Computed values

Cu<sub>4</sub>SnN<sub>4</sub> in P-43m
functional: PET-OMat-S (machine-learned potential)
frequency of the lowest Γ-point optical mode (negative values denote imaginary frequencies): 72.64 cm^-1

Mg<sub>2</sub>AsI in R3m, ε<sub>biax</sub> = +3% in the (0001) plane, all other strains zero
functional: DFT-LDA
frequency of the lowest Γ-point optical mode (negative values denote imaginary frequencies): 38.04 cm^-1